DFT results

We ran rVV10 on Hf₂TiV₂Se₁₀ (P-3m1) and found that its calculated E_gap is 0.00 eV. We ran GW (G0W0 from r²SCAN) on Cs₂WO₃ (P-62c) and found that its calculated E_gap is 4.86 eV.